Compound, Case, Functional, Remark, Result
breaking of the Si-N bond of the SiN_x model cluster SiF3-NHSiH3 by the HF/H3O⁺ pair in water, "associative mechanism, 3 additional explicit waters, preformed etchant complex at 1 mol/L", ωB97M-V/SMD//B3LYP-D4, "this method missed its lab check; the change with temperature is unreliable; rough, as its top isn't a saddle; ωB97M-V's Si-N barriers are far below those from measured etch rates", "Gibbs energy barrier at 80 °C (largest rise from the reactants or any minimum reached first, even off the path) 52.2 kJ/mol; log10 of the Eyring rate per bond in s⁻¹ (80 °C, 1 mol/L of preassociated etchant) 5.1"
Hf–O bond cleavage by H3PO4 in the hafnium silicate cluster model Hf(OH)3-OSi(OH)3 in aqueous solution, "extra explicit waters: 3, etchant: 1 M, path: new group binds to the metal first", ωB97M-V/SMD//B3LYP-D4, "this method missed its lab check; the change with temperature is unreliable; the metal has fewer neighbors than in many solids, so may react far more easily than its film; the metal may hold too few waters; ωB97M-V's barriers on metals are below measured ones; forms with a further bridge, which can be much lower, were left out", "Gibbs energy barrier at 80 °C (largest rise from the reactants or any minimum reached first, even off the path) 60.1 kJ/mol; log10 of the Eyring rate per bond in s⁻¹ (80 °C, 1 mol/L of etchant) 4.0; Gibbs energy barrier at 160 °C (largest rise from the reactants or any minimum reached first, even off the path) 61.7 kJ/mol; log10 of the Eyring rate per bond in s⁻¹ (160 °C, 1 mol/L of etchant) 5.5"
HF-induced splitting of Si(OH)2F-OSi(OH)3 (SiO2 model cluster) at its Si–O bond with H3O⁺ as co-reactant under aqueous conditions, "associative mechanism, 3 additional explicit waters, preformed etchant complex at 1 mol/L", ωB97M-V/SMD//B3LYP-D4, this method missed its lab check; the change with temperature is unreliable, "Gibbs energy barrier at 80 °C (largest rise from the reactants or any minimum reached first) 51.4 kJ/mol; log10 of the Eyring rate per bond in s⁻¹ (80 °C, 1 mol/L of preassociated etchant) 5.3"
the aqueous cleavage of the Si-N bond of Si(OH)2-NH in the ring Si(OH)2NH(SiH2NH)2 (a cluster model of silicon nitride) by F⁻, "3 further explicit waters, etchant at 1 mol/L, associative path", ωB97M-V/SMD//B3LYP-D4, this method missed its lab check; the change with temperature is unreliable; ωB97M-V's Si-N barriers are far below those from measured etch rates, "Gibbs energy barrier at 80 °C (largest rise from the reactants or any minimum reached first) 81.2 kJ/mol; log10 of the Eyring rate per bond in s⁻¹ (80 °C, 1 mol/L of etchant) 0.9"
the aqueous cleavage of the Si-H bond of Si(GeH3)3-H (a cluster model of SiGe) by water, "3 further explicit waters, in pure water, associative path", ωB97M-V/SMD//B3LYP-D4, this method missed its lab check; the change with temperature is unreliable, "Gibbs energy barrier at 80 °C (largest rise from the reactants or any minimum reached first) 153.9 kJ/mol; log10 of the Eyring rate per bond in s⁻¹ (80 °C, in pure water) -9.9; Gibbs energy barrier at 160 °C (largest rise from the reactants or any minimum reached first) 167.9 kJ/mol; log10 of the Eyring rate per bond in s⁻¹ (160 °C, in pure water) -7.3"
Si-O bond breaking by HF2⁻ in the water-solvated Si(CH3)2(OH)-OSiH3 cluster model of a low-permittivity organosilicate, "3 extra explicit H2O, [etchant] = 1 M, associative pathway", ωB97M-V/SMD//B3LYP-D4, this method missed its lab check; the change with temperature is unreliable, "Gibbs energy barrier at 80 °C (largest rise from the reactants or any minimum reached first) 80.4 kJ/mol; log10 of the Eyring rate per bond in s⁻¹ (80 °C, 1 mol/L of etchant) 1.0"
HF-induced splitting of Sn(OH)3-OSn(OH)3 (SnO2 model cluster) at its Sn–O bond under aqueous conditions, "1 further explicit water, etchant at 1 mol/L, a path on which the metal first binds the new group", ωB97M-V/SMD//B3LYP-D4, "this method missed its lab check; the change with temperature is unreliable; the metal has fewer neighbors than in many solids, so may react far more easily than its film; the metal may hold too few waters; ωB97M-V's barriers on metals are below measured ones; forms with a further bridge, which can be much lower, were left out", "Gibbs energy barrier at 80 °C (largest rise from the reactants or any minimum reached first) 55.0 kJ/mol; log10 of the Eyring rate per bond in s⁻¹ (80 °C, 1 mol/L of etchant) 4.7"
aqueous cleavage of the Si-O bond of Si(OH)2-O in the ring Si(OH)2O(SiH2O)3 (a cluster model of SiO2) by H3PO4, "3 extra explicit H2O, [etchant] = 1 M, associative pathway", ωB97M-V/SMD//B3LYP-D4, this method missed its lab check; the change with temperature is unreliable, "Gibbs energy barrier at 80 °C (largest rise from the reactants or any minimum reached first) 85.5 kJ/mol; log10 of the Eyring rate per bond in s⁻¹ (80 °C, 1 mol/L of etchant) 0.2; Gibbs energy barrier at 160 °C (largest rise from the reactants or any minimum reached first) 104.3 kJ/mol; log10 of the Eyring rate per bond in s⁻¹ (160 °C, 1 mol/L of etchant) 0.4"
reaction of the F⁻ anion with Ge(SiH3)(OH)2–SiH3 (model compound for SiGe) that cleaves the Ge–Si linkage in water, "4 extra explicit H2O, [etchant] = 1 M, associative pathway", ωB97M-V/SMD//B3LYP-D4, this method missed its lab check; the change with temperature is unreliable; ωB97M-V's barriers for Ge and SiGe are far above those from measured etch rates, "Gibbs energy barrier at 80 °C (largest rise from the reactants or any minimum reached first) 144.0 kJ/mol; log10 of the Eyring rate per bond in s⁻¹ (80 °C, 1 mol/L of etchant) -8.4"
the aqueous cleavage of the Sn-O bond of Sn(OH)3-OSn(OH)3 (a cluster model of SnO2) by OH⁻, "3 further explicit waters, etchant at 1 mol/L, hydrolysis", ωB97M-V/SMD//B3LYP-D4, "this method missed its lab check; the change with temperature is unreliable; the metal has fewer neighbors than in many solids, so may react far more easily than its film; the metal may hold too few waters; ωB97M-V's barriers on metals are below measured ones; forms with a further bridge, which can be much lower, were left out", "Gibbs energy barrier at 80 °C (largest rise from the reactants or any minimum reached first) 45.2 kJ/mol; log10 of the Eyring rate per bond in s⁻¹ (80 °C, 1 mol/L of etchant) 6.2"
HF-induced splitting of Si(OSiH3)(OH)2-OH (SiO2 model cluster) at its Si–O bond with H3O⁺ as co-reactant under aqueous conditions, "associative mechanism, 3 additional explicit waters, preformed etchant complex at 1 mol/L", ωB97M-V/SMD//B3LYP-D4, this method missed its lab check; the change with temperature is unreliable, "Gibbs energy barrier at 80 °C (largest rise from the reactants or any minimum reached first) 75.3 kJ/mol; log10 of the Eyring rate per bond in s⁻¹ (80 °C, 1 mol/L of preassociated etchant) 1.7"
aqueous-phase Si–C bond cleavage by H2O in Si(CH2SiH3)2(OH)-CH2SiH3 (SiC or SiCO cluster model), "in neat water with 3 additional explicit waters, direct route without adduct formation", ωB97M-V/SMD//B3LYP-D4, this method missed its lab check; the change with temperature is unreliable, "Gibbs energy barrier at 80 °C (largest rise from the reactants or any minimum reached first) 192.1 kJ/mol; log10 of the Eyring rate per bond in s⁻¹ (80 °C, in pure water) -15.5; Gibbs energy barrier at 160 °C (largest rise from the reactants or any minimum reached first) 205.1 kJ/mol; log10 of the Eyring rate per bond in s⁻¹ (160 °C, in pure water) -11.8"